InAl2P2As (space group Cm), (010) surface, 6.0 Å film by PET-OMat-S (machine-learned potential) -> specific surface energy 0.75 J m-2
(001)-oriented tetragonal C3 Ta2 W1 surface (space group I4/mmm, no. 139), film 13.2 angstroms in thickness by PBEsol -> specific surface energy 1.54 J m-2
(110)-oriented cubic Fe2 Ga1 Ti1 surface (space group Fm$\bar{3}$m, no. 225), film 4.1 angstroms in thickness by LDA -> specific surface energy 2.46 J m-2
LaYS3 (space group P21/m), (010) surface, 11.9 Å film by HISS (remark: doubtful: it includes the strain energy of another functional's geometry) -> specific surface energy 0.91 J m-2
(11$\bar{2}$0)-oriented trigonal As2 C2 Hf1 Ti3 surface (space group P3m1, no. 156), film 4.8 angstroms in thickness by r²SCAN+SOC (remark: doubtful: it includes the strain energy of another functional's geometry) -> specific surface energy 2.13 J m-2
CsNaZnS2 (space group C2/c), (100) surface, 10.0 Å film by PET-OMAD-S (machine-learned potential) -> specific surface energy 0.47 J m-2
(11$\bar{2}$0)-oriented rhombohedral As1 B5 P2 Sb2 surface (space group R3m, no. 160), film 5.2 angstroms in thickness by HSE06 (remark: doubtful: it includes the strain energy of another functional's geometry) -> specific surface energy 1.42 J m-2
(100)-oriented tetragonal Cs3 F1 H2 surface (space group I4/mmm, no. 139), film 10.8 angstroms in thickness by HSE06 -> specific surface energy 0.22 J m-2